Simulation summary

elementary step TaNI3* → TaNI2* + I* on the N-terminated (10-11) surface of ε-phase TaN by rev-vdW-DF2 (remark: the saddle has no imaginary mode on a rigid slab) → Ta-I distance in the transition state (breaking bond) 3.37 Å, net Bader charge on the adsorbate in the transition state -0.99 e, zero-point correction to the forward barrier 0.00 eV